Simulation summary

* CaCu2AgZn2 in P-3m1: AM05 density of states within about 0.2 eV of the Fermi energy 0.377 states/eV per atom
* FeRh2In in P4/mmm, -3% uniaxial strain along [100]: r2SCAN+rVV10 density of states within about 0.2 eV of the Fermi energy 0.438 states/eV per atom, ⟨v_F⟩ 4.260 10⁵ m/s, spin polarization P close to the Fermi level -29.40 %, maximum atom-resolved spin moment 3.461 μB, uniaxial tensile stress (negative in compression) -3.409 GPa
* LaCuGa in C2/m: MS0 density of states within about 0.2 eV of the Fermi energy 0.682 states/eV per atom
* HfPt3Zr4N2 in Fmmm: HSE03 density of states within about 0.2 eV of the Fermi energy 0.722 states/eV per atom
* Ti6Al2As in P-62m, in the unit cell of Ti6Ga2As: rSCAN density of states within about 0.2 eV of the Fermi energy 0.808 states/eV per atom
* TaNbCo3Cu in R3m, -1.5% biaxial strain in the (0001) plane: r2SCAN density of states within about 0.2 eV of the Fermi energy 1.089 states/eV per atom, energy relative to the unstrained structure 8.331 meV atom⁻¹, mean in-plane normal stress in the tension-positive convention -7.210 GPa
* TiNbCr4 in F-43m: SCAN density of states within about 0.2 eV of the Fermi energy 0.605 states/eV per atom
* Rb2SrIn in P4/mmm: HISS+SOC (remark: doubtful) density of states within about 0.2 eV of the Fermi energy 1.172 states/eV per atom, ⟨v_F⟩ 2.543 10⁵ m/s
* InNi2Si2 in I4/mmm, on the lattice of MgNi2Si2: LDA density of states within about 0.2 eV of the Fermi energy 0.504 states/eV per atom
* Ti2WNi in P4/mmm: LDA density of states within about 0.2 eV of the Fermi energy 0.909 states/eV per atom, ⟨v_F⟩ 3.212 10⁵ m/s
* CaLaIrCu in Amm2: PBEsol density of states within about 0.2 eV of the Fermi energy 0.565 states/eV per atom, ⟨v_F⟩ 4.019 10⁵ m/s, G_VRH 29.07 GPa, Hill-averaged Young's modulus 76.14 GPa, isotropically averaged Drude plasma energy 3.663 eV, direction-averaged resistivity scaling figure of merit (ρ_0λ) 17.74 10⁻¹⁶ Ω m²
* ReMn2Ga in Fm-3m: OFR2 density of states within about 0.2 eV of the Fermi energy 0.618 states/eV per atom, ⟨v_F⟩ 2.614 10⁵ m/s
* Pt2Au in I4/mmm: r2SCAN density of states within about 0.2 eV of the Fermi energy 1.181 states/eV per atom, ⟨v_F⟩ 3.756 10⁵ m/s
* HfNiP in P-6m2: LDA density of states within about 0.2 eV of the Fermi energy 0.541 states/eV per atom, ⟨v_F⟩ 4.360 10⁵ m/s
* Li2Pb in Cmcm: SG4 density of states within about 0.2 eV of the Fermi energy 0.273 states/eV per atom
* Sc3N2 in P-3m1, +1.5% (0001) biaxial strain, out-of-plane dimension fixed: HSE06 density of states within about 0.2 eV of the Fermi energy 0.265 states/eV per atom, energy relative to the unstrained structure 7.613 meV atom⁻¹, mean in-plane normal stress in the tension-positive convention 5.594 GPa